{"compound": "CuPt-ordered In0.5Ga0.5Sb(11-20)", "space_group": "R3m", "system": "11.4-Å-thick slab", "method": "PBE+D3", "electron affinity χ [eV]": 4.07}
{"compound": "orthorhombic Ca2AgGe", "space_group": "Amm2", "method": "PET-OMAD-S (machine-learned potential)", "K_0 [GPa]": 39}
{"compound": "rhombohedral BiRuO3", "space_group": "R3c", "system": "Mg atom occupying a Bi lattice site, sublattice concentration 1/6", "method": "AM05", "density of states N(E) averaged over approximately E_F ± 0.4 eV [states/eV per atom]": 0.682}
{"compound": "orthorhombic ZrMoTi6S16", "space_group": "Immm", "method": "HSE06 hybrid DFT", "computed bandgap energy [eV]": 0.00}